DFT results

r²SCAN predicts that LaAl2Ge2 (P-3m1) has a density of states within about 0.2 eV of the Fermi energy of 0.349 states/eV per atom, an isotropically averaged Drude plasma energy of 4.365 eV, a Drude ħω_p (ab-plane component) of 5.183 eV, a (ρλ)_avg over directions of 18.59 10⁻¹⁶ Ω m² and a ρλ figure of merit for basal-plane transport of 13.52 10⁻¹⁶ Ω m².